When the gas-phase reaction MoO2Br → MoO2 + Br is calculated with ωB97M-V//PBE0-D3(BJ) (remark: not checked against measurements), the Δ_rH(298 K) is 370.0 kJ/mol.
We ran r2SCAN-D4//PBE0-D3(BJ) on the gas-phase reaction VMe4 + NH3 → VMe3(NH2) + CH4 (remark: not checked against measurements) and found that its ΔH_rxn at 298 K is -115.7 kJ/mol.
When the gas-phase reaction AlH2(acac) → AlH2 + acac (acac: acetylacetonate) is calculated with r2SCAN-D4//PBE0-D3(BJ) (remark: not checked against measurements), the Δ_rH(298 K) is 561.0 kJ/mol.
We ran optB88-vdW//PBE0-D3(BJ) on the gas-phase reaction AlH2Br → AlHBr + H (remark: not checked against measurements) and found that its Δ_rH(298 K) is 337.1 kJ/mol.